Simulation summary

Crystal; System; Theory; Remark; log₁₀ of the uptake selectivity ratio, oxidized Cu over HfO2, at 150 °C; log₁₀ of the uptake selectivity ratio, oxidized Cu over HfO2, at 250 °C; log₁₀ of the uptake selectivity ratio, oxidized Cu over HfO2, at 350 °C
Cu2O(100) with 5.6 bridging OH per nm² (a model of copper's native oxide) versus amorphous HfO2 with 6.7 OH per nm²; initial uptake of tetrakis(tert-butoxo)hafnium with no inhibitor, precursor at 10 Pa; transition-state theory on HSE06-D3(BJ)//r2SCAN+rVV10 (no better than guessing on published processes); "r2SCAN+rVV10 missed its lab check on sticking probabilities; first steps on ideal surfaces, not a film's selectivity; one patch of a glass that a learned potential made; this approach missed its lab check on selectivity"; 0.0; 0.0; -0.7